[r2SCAN meta-GGA] SrAsF5 [Pbcm]: Pugh's ductility index (B/G) = 1.92, longitudinal sound velocity = 4.10 km s⁻¹, shear wave velocity = 2.27 km s⁻¹, mean sound velocity vm = 2.53 km s⁻¹, Debye temperature = 307 K, κph,min = 0.80 W m⁻¹ K⁻¹
[HSE06 hybrid DFT] Ba2LaAg5O6 [C2/m]: calculated smallest valence-to-conduction band separation at the same k-point = 2.42 eV, calculated Eg^SOC = 2.03 eV
[r2SCAN+rVV10] RhBi2 [C2/m]: color coordinate L* = 80, CIELAB red-green coordinate a* = 1, b* value = 3, CIELAB chroma = 3
[r2SCAN meta-GGA] KNaGeO3 [Pna21]: mean K Bader volume = 19.1 Å³, mean Na Bader volume = 8.5 Å³, mean Ge Bader volume = 8.1 Å³, mean O Bader volume = 17.2 Å³
[r2SCAN+rVV10] Ba2LaAl2As4 [C2/m]: D(EF) = 0.42 per eV per atom
[r2SCAN shifted to the HSE06 gap + spin-orbit coupling] Rb2UHfO6 [Fm-3m]: RI (long-wavelength limit) = 2.05, optical dielectric constant = 4.20, optical constant n at 589 nm = 2.11, Abbe number = 22, direct optical absorption onset E_onset at 1 μm⁻¹ = 3.50 eV, calculated onset energy in excess of the band gap Eg = 0.06 eV
[r2SCAN+U shifted to the HSE06 gap] LiAc3Co2O9 [P-3m1]: RI (long-wavelength limit) = 2.50, optical dielectric constant = 6.27, optical constant n at 589 nm = 2.78, birefringence in the long-wavelength limit = 0.018, birefringence Δn at 589 nm = 0.059, direct optical absorption onset E_onset at 1 μm⁻¹ = 2.66 eV
[r2SCAN meta-GGA] Ba2Mg4Sn3Bi [P-4m2]: ε″ (interband, 0.5 eV) = 13, ε″ (interband, 0.75 eV) = 9.4, ε″ (interband, 1 eV) = 5.4, ε″ (interband, 1.25 eV) = 5.8, ε″ (interband, 1.5 eV) = 9.5, ε″ (interband, 2 eV) = 17
[r2SCAN+rVV10] Rb3Mn2Se4 [C2/c]: calculated E_gap = 0.00 eV
[r2SCAN+rVV10 shifted to the HSE06 gap] Ba2CaPbSe4 [P2/m]: RI (long-wavelength limit) = 2.50, optical dielectric constant = 6.26, optical constant n at 589 nm = 2.71, birefringence in the long-wavelength limit = 0.045, birefringence Δn at 589 nm = 0.066, Abbe number = 9.1
[r2SCAN+rVV10] Rb5KH6 [C2/m]: electron effective mass = 0.50 m_e
[r2SCAN+rVV10] GdOI [P4/nmm]: largest local spin moment inside an integration sphere = 6.85 μ_B